orthorhombic CuMg30VO32 (Pmmm) / r2SCAN+U / electrons per atom (filled shells, Cu 3d) 9.9 / band centre from the valence band top (filled shells, Cu 3d) -0.84 eV / electrons per atom (filled shells, V 3d) 3.2 / band centre from the valence band top (filled shells, V 3d) -3.76 eV / electrons per atom (filled shells, O 2p) 5.5 / band centre from the valence band top (filled shells, O 2p) -5.30 eV
K2Po(OH)6 (R-3) / r2SCAN / electrons per atom (filled shells, K 3p) 6.0 / band centre from the valence band top (filled shells, K 3p) -12.63 eV / electrons per atom (filled shells, Po 6p) 1.7 / band centre from the valence band top (filled shells, Po 6p) -5.25 eV / electrons per atom (filled shells, O 2p) 5.0 / band centre from the valence band top (filled shells, O 2p) -3.32 eV
orthorhombic FrTl4Br5 (Immm) / r2SCAN+rVV10 / electrons per atom (filled shells, Tl 6s) 2.0 / band centre from the valence band top (filled shells, Tl 6s) -3.78 eV / electrons per atom (filled shells, Tl 6p) 0.8 / electrons per atom (filled shells, Br 4p) 5.4 / band centre from the valence band top (filled shells, Br 4p) -1.70 eV
monoclinic LiMoF6 (C2/m) / r2SCAN+U / electrons per atom (filled shells, Mo 4d) 3.1 / band centre from the valence band top (filled shells, Mo 4d) -5.45 eV / electrons per atom (filled shells, F 2p) 5.5 / band centre from the valence band top (filled shells, F 2p) -4.32 eV
hexagonal UCuSn (P63/mmc) / r2SCAN / electrons per atom (filled shells, U 6d) 2.6 / band centre from the Fermi level (filled shells, U 6d) -2.66 eV / electrons per atom (filled shells, U 5f) 3.0 / band centre from the Fermi level (filled shells, U 5f) -0.64 eV / electrons per atom (filled shells, Cu 3d) 9.7 / band centre from the Fermi level (filled shells, Cu 3d) -3.26 eV
trigonal K2Fe(PO4)2 (P-3) / r2SCAN+U / electrons per atom (filled shells, O 2p) 5.0 / band centre from the valence band top (filled shells, O 2p) -2.56 eV
tetragonal Ca3AgIn12 (P4/mmm) / r2SCAN / electrons per atom (filled shells, Ag 4d) 9.8 / band centre from the Fermi level (filled shells, Ag 4d) -5.04 eV / electrons per atom (filled shells, In 5s) 1.3 / band centre from the Fermi level (filled shells, In 5s) -5.02 eV / electrons per atom (filled shells, In 5p) 2.1 / band centre from the Fermi level (filled shells, In 5p) -2.95 eV
orthorhombic LiTl2MgCl5 (Cmc21) / r2SCAN+rVV10 / electrons per atom (filled shells, Tl 6s) 1.9 / band centre from the valence band top (filled shells, Tl 6s) -3.23 eV / electrons per atom (filled shells, Tl 6p) 0.8 / electrons per atom (filled shells, Cl 3p) 5.6 / band centre from the valence band top (filled shells, Cl 3p) -2.39 eV
monoclinic Ba3AsI2 (C2/m) / r2SCAN+rVV10 / electrons per atom (filled shells, I 5p) 5.7 / band centre from the Fermi level (filled shells, I 5p) -5.54 eV
trigonal Na2Ba6Mn2Ta2O17 (P-3m1) / r2SCAN+U / electrons per atom (filled shells, Ba 5p) 5.9 / band centre from the valence band top (filled shells, Ba 5p) -10.97 eV / electrons per atom (filled shells, Mn 3d) 4.8 / band centre from the valence band top (filled shells, Mn 3d) -4.35 eV / electrons per atom (filled shells, Ta 5d) 2.4 / band centre from the valence band top (filled shells, Ta 5d) -3.15 eV
cubic Ti2MnIr (Fm-3m) / r2SCAN / electrons per atom (filled shells, Ti 3d) 2.9 / band centre from the Fermi level (filled shells, Ti 3d) -2.63 eV / electrons per atom (filled shells, Mn 3d) 6.0 / band centre from the Fermi level (filled shells, Mn 3d) -1.52 eV / electrons per atom (filled shells, Ir 5d) 7.9 / band centre from the Fermi level (filled shells, Ir 5d) -4.12 eV
tetragonal Y2Ni3AuGa4 (P-4m2) / r2SCAN / electrons per atom (filled shells, Ga 4s) 1.2 / band centre from the Fermi level (filled shells, Ga 4s) -6.83 eV / electrons per atom (filled shells, Ga 4p) 2.4 / band centre from the Fermi level (filled shells, Ga 4p) -3.03 eV
monoclinic La4YIn (P21/m) / r2SCAN / electrons per atom (filled shells, In 5s) 1.2 / band centre from the Fermi level (filled shells, In 5s) -5.35 eV / electrons per atom (filled shells, In 5p) 2.2 / band centre from the Fermi level (filled shells, In 5p) -1.42 eV
orthorhombic ScMgZr6 (Amm2) / r2SCAN / electrons per atom (filled shells, Sc 3d) 1.8 / band centre from the Fermi level (filled shells, Sc 3d) -1.03 eV / electrons per atom (filled shells, Zr 4d) 3.2 / band centre from the Fermi level (filled shells, Zr 4d) -1.23 eV
tetragonal Sr4Bi2O (I4mm) / r2SCAN+rVV10 / electrons per atom (filled shells, Bi 6s) 1.8 / band centre from the valence band top (filled shells, Bi 6s) -9.78 eV / electrons per atom (filled shells, Bi 6p) 4.9 / band centre from the valence band top (filled shells, Bi 6p) -1.22 eV / electrons per atom (filled shells, O 2p) 5.4 / band centre from the valence band top (filled shells, O 2p) -3.25 eV
orthorhombic LaGeBi (Cmcm) / r2SCAN+rVV10 / electrons per atom (filled shells, La 5d) 2.1 / band centre from the Fermi level (filled shells, La 5d) -2.20 eV / electrons per atom (filled shells, La 4f) 0.2 / band centre from the Fermi level (filled shells, La 4f) -1.41 eV / electrons per atom (filled shells, Ge 4s) 1.4 / band centre from the Fermi level (filled shells, Ge 4s) -8.13 eV